[r²SCAN] MnPd14Ga (P4/mmm, no. 123), neutral hydrogen interstitial defect (H(i)), 32-atom supercell, elemental reference states: formation energy = -0.10 eV
[HSE06+D3] HgTeSe2 (C2/m, no. 12), 2D slab, 2 monolayers: ionization potential = 5.32 eV